Relaxed structures from a DFT study of the aqueous cleavage of the Ge-Si bond of Ge(OH)-Si at a corner of a ten-atom cage cut from silicon and capped with H, as on a (111) face, with Si elsewhere (a cluster model of SiGe) by HF; 3 further explicit waters

They can include metastable forms and fragments. Learned potentials proposed many of the starting structures.

The reactants' complex (1 F, 1 Ge, 23 H, 4 O and 9 Si atoms, singlet), relaxed in B3LYP-D4 in a continuum of water:
38
pbc="F F F"
O 2.575 0.222 -0.77
Ge 0.973 -0.278 0.052
Si 0.635 -2.582 -0.515
Si -1.35 -3.249 0.547
Si -1.119 -2.981 2.87
Si -0.757 -0.725 3.418
Si -2.546 0.575 2.625
Si -2.779 0.336 0.3
Si -3.135 -1.928 -0.219
Si -0.829 1.077 -0.779
Si 1.236 0.012 2.419
F 2.816 -0.196 -3.096
O 1.551 3.834 -2.448
O 2.988 2.812 -0.384
O 1.272 1.748 -4.208
H 2.709 -0.019 -2.057
H 0.527 -2.721 -1.992
H 1.792 -3.387 -0.039
H -1.617 -4.683 0.234
H -2.36 -3.456 3.543
H 0.018 -3.807 3.362
H -0.652 -0.582 4.899
H -3.804 0.138 3.292
H -2.317 2.007 2.965
H -3.944 1.141 -0.169
H -3.286 -2.09 -1.692
H -4.395 -2.39 0.427
H -0.565 2.509 -0.479
H -0.948 0.908 -2.251
H 2.4 -0.785 2.891
H 1.484 1.447 2.72
H 1.814 1.013 -3.844
H 1.41 3.087 -3.083
H 3.908 3.093 -0.499
H 2.782 1.191 -0.611
H 2.489 3.23 -1.135
H 0.36 1.421 -4.173
H 0.665 4.057 -2.123

The products' complex (1 F, 1 Ge, 23 H, 4 O and 9 Si atoms, singlet), relaxed in B3LYP-D4 in a continuum of water:
38
pbc="F F F"
O -2.439 0.154 1.94
Ge -0.669 0.519 1.979
Si -0.26 2.518 0.69
Si 1.997 2.646 0.037
Si 3.365 1.304 1.396
Si 2.858 -0.973 1.111
Si 3.02 -1.58 -1.152
Si 1.642 -0.264 -2.524
Si 2.19 1.997 -2.212
Si -0.617 -0.694 -2.064
Si 0.714 -1.466 1.95
F -0.468 1.111 3.691
O -3.123 -2.436 1.547
O -4.064 -1.772 -0.94
O -3.864 0.887 -0.288
H -3.275 1.386 -0.875
H -1.16 2.486 -0.492
H -0.638 3.662 1.561
H 2.424 4.069 0.165
H 4.788 1.532 1.022
H 3.19 1.685 2.825
H 3.832 -1.79 1.89
H 4.436 -1.406 -1.583
H 2.667 -3.019 -1.298
H 1.9 -0.624 -3.949
H 3.596 2.211 -2.653
H 1.307 2.859 -3.046
H -0.876 -0.469 -0.62
H -0.951 -2.107 -2.374
H 0.027 -2.505 1.141
H 0.791 -1.922 3.363
H -2.352 -3.013 1.443
H -3.468 -2.298 0.629
H -2.638 -0.821 1.885
H -4.997 -1.994 -1.082
H -4.047 -0.792 -0.802
H -3.325 0.714 0.524
H -1.512 0.205 -2.835

An intermediate (1 F, 1 Ge, 23 H, 4 O and 9 Si atoms, singlet), relaxed in B3LYP-D4 in a continuum of water:
38
pbc="F F F"
O 2.713 -0.188 -1.273
Ge 1.252 0.932 -1.242
Si -0.74 -0.354 -1.669
Si -2.585 0.553 -0.526
Si -2.296 2.863 -0.227
Si -0.574 3.29 1.312
Si -0.995 2.171 3.336
Si -1.107 -0.142 2.981
Si -2.929 -0.496 1.548
Si 0.855 -1.007 1.979
Si 1.493 2.739 0.335
F 1.563 1.744 -2.86
O 1.136 -2.883 -3.917
O 2.542 -2.69 -1.749
O 1.386 -3.785 0.244
H 2.617 -1.687 -1.539
H -0.472 -1.76 -1.279
H -0.968 -0.304 -3.139
H -3.77 0.331 -1.409
H -1.998 3.52 -1.531
H -3.567 3.443 0.294
H -0.523 4.763 1.556
H -2.232 2.786 3.909
H 0.117 2.501 4.276
H -1.475 -0.772 4.291
H -3.135 -1.952 1.291
H -4.214 0.029 2.097
H 0.721 0.003 0.83
H 1.849 -0.177 2.78
H 2.004 3.899 -0.447
H 2.529 2.345 1.322
H 0.509 -4.126 0.002
H 0.203 -3.098 -3.751
H 1.453 -3.584 -4.509
H 1.976 -2.79 -2.588
H 2.052 -3.146 -0.96
H 1.199 -3.025 0.877
H 3.414 0.055 -0.647

An intermediate (1 F, 1 Ge, 23 H, 4 O and 9 Si atoms, singlet), relaxed in B3LYP-D4 in a continuum of water:
38
pbc="F F F"
O 0.058 2.025 -2.187
Ge -0.372 1.929 -0.342
Si -2.573 0.976 -0.095
Si -2.674 -0.279 1.89
Si -1.195 0.629 3.473
Si 1.038 0.238 2.86
Si 1.373 -2.057 2.478
Si -0.021 -2.835 0.759
Si -2.222 -2.553 1.513
Si 0.535 -1.644 -1.209
Si 1.604 1.55 0.988
F -0.651 3.728 -0.185
O -1.123 0.324 -3.721
O 3.35 -0.465 -2.621
O 2.479 2.065 -2.842
H -0.427 1.37 -2.807
H -2.872 0.188 -1.313
H -3.496 2.142 -0.032
H -4.068 -0.113 2.399
H -1.442 2.091 3.623
H -1.447 -0.016 4.792
H 1.924 0.709 3.966
H 1.135 -2.747 3.78
H 2.81 -2.259 2.135
H 0.222 -4.311 0.661
H -2.536 -3.275 2.783
H -3.193 -3.039 0.49
H 0.081 -0.317 -0.571
H -0.782 -1.868 -1.956
H 2.084 2.894 1.406
H 2.623 0.916 0.118
H 3.5 -0.881 -3.486
H -2.054 0.563 -3.862
H -1.154 -0.509 -3.213
H 2.57 -0.954 -2.238
H 2.995 2.605 -2.222
H 2.843 1.138 -2.763
H 1.077 2.044 -2.446
